{"compound": "CoPtZn2", "space_group": "Fm-3m", "system": "(110) surface, 8.3 Å film", "method": "DFT (PBEsol)", "remark": "doubtful", "spin polarization near the Fermi level [%]": -63.12}